| compound | space group | system | method | remark | Fermi-surface average of vF [10⁵ m/s] |
|---|---|---|---|---|---|
| HfZrN2 | No. 187 | uniaxial strain ∥ [1-100]: +1% | AM05 | doubtful | 4.642 |